{"compound": "TaPt2/6H-SiC(000-1) interface", "method": "r2SCAN", "γ_int [J m⁻²]": 1.42}
{"compound": "Os/BeTe(110) interface", "method": "r2SCAN", "γ_int [J m⁻²]": 2.33}